Calculated properties

Crystal & Symmetry & System & Theory & Result \\
\hline
(2 0 1) Y$_2$Ni$_2$In surface & P4/mbm & NM calculation & r2SCAN & work function 3.53 eV \\
ordered Mg$_{0.5}$Hg$_{0.5}$Se & I$\bar{4}$2d & temperature: 300, mass of: Hg, mass: 69.7 & Boltzmann equation in r2SCAN, with Hg's mass set to 69.7 & wave-like tunneling fraction of the lattice thermal conductivity at 300 K from the Boltzmann transport equation in r2SCAN with the mass of one element altered 10.39 %; four-phonon contribution to the total scattering rate of heat-carrying phonons at 300 K with one element's mass modified (BTE, r2SCAN) 35.0 %; phonon mean free path at 50% cumulative lattice thermal conductivity at 300 K (BTE, r2SCAN, one element's mass changed) 24.0 nm; lattice thermal conductivity along the a axis at 300 K from the Boltzmann transport equation in r2SCAN with the atomic mass of one element changed 1.38 W m⁻¹ K⁻¹; b-axis lattice thermal conductivity at 300 K (BTE, r2SCAN) with the atomic mass of one element changed 1.38 W m⁻¹ K⁻¹; phonon thermal conductivity in the c direction at 300 K from the BTE with r2SCAN force constants and one element assigned a different mass 1.42 W m⁻¹ K⁻¹ \\